| Formula | System | Method | Remark | Formation energy of the defect in the -1 charge state [eV] |
|---|---|---|---|---|
| F interstitial defect in a low-density amorphous InGaZnO4 network (4.75 g cm⁻³) | at a site where it rests at charge -1 as a fluoride ion, with F bonded to In at 2.26 Å, In at 2.28 Å, Fermi level at the conduction band minimum, against ½F2 | hybrid DFT (HSE06) | a learned potential made the glass; not checked against measurements; one site in one model | -3.45 |